Simulation summary

a collision-limit estimate on PBE0-D3(BJ) predicts that the gas-phase reaction GeF4(py) → GeF4 + pyridine (py: pyridine) (remark: not checked against measurements) has a log10 of an upper bound on the high-pressure rate constant in s⁻¹ (200 °C) of 9.2, a log10 of an upper bound on the high-pressure rate constant in s⁻¹ (300 °C) of 10.7 and a log10 of an upper bound on the high-pressure rate constant in s⁻¹ (400 °C) of 11.7.